DFT results

We ran PET-OMAD-S (machine-learned potential) on Sb substituting for Te (site 1 of 2) in W2SSeTe2 (P3m1) (1 in 8) (remark: doubtful: it includes the strain energy of another functional's geometry) and found that its substitution energy is 0.5 eV.
When Sb substituting for Te in Hf2SSe2Te (P3m1) (1 in 4) is calculated with PET-MAD-S 1.6 (machine-learned potential) (remark: doubtful: it includes the strain energy of another functional's geometry), the substitution energy is 1.5 eV.
We ran r2SCAN on cobalt replacing iridium (site 1 of 2) in ordered Hf0.5Ti0.5IrSi2 (Pm) (site fraction 1/8) (remark: doubtful: it includes the strain energy of another functional's geometry) and found that its substitution energy is 1.0 eV.
We ran LDA on indium replacing gallium in AuGaAl (I-4m2) (+4.5% biaxial strain in the (001) plane, 1/8 doping) (remark: doubtful: it includes the strain energy of another functional's geometry) and found that its substitution energy is 0.2 eV.
We ran r2SCAN+rVV10 on V substituting for Mo in NbMoS2Se2 (P-6m2) (1 in 4) (remark: doubtful: the cells may differ in a second way, such as a distortion that only some of them made, so their differences needn't come from the stated change) and found that its substitution energy is 0.1 eV.
We ran SevenNet-0+D3(BJ) (machine-learned potential) on Sn substituting for Ga (site 1 of 2) in InGa2P3 (P3m1) (1 in 8) and found that its substitution energy is 0.6 eV.
When Bi substituting for Te in PtTe2 (P-3m1) (1 in 18) is calculated with rSCAN (remark: doubtful: it includes the strain energy of another functional's geometry), the substitution energy is 0.0 eV.
When Ga substituting for Ge (site 3 of 9) in SnGe3 (P3m1) (1 in 27) is calculated with PBE (remark: doubtful: it includes the strain energy of another functional's geometry), the substitution energy is -0.1 eV.